formula, case, functional, remark, isotropic ⁷³Ge hyperfine coupling a [MHz], axial ⁷³Ge hyperfine coupling b (A∥ = a + 2b) [MHz]
germanium, "H-C pair (Hᵢ–C_Ge), at the measured lattice, charge 0, spin 1/2, about C3v symmetry, nucleus: Ge with 4 Ge at 2.44 to 2.45 Å, 5.98 Å from the atom with the most spin, mean of 3 alike", HSE06, the isotropic part lacks core polarization, -10.9, -1.19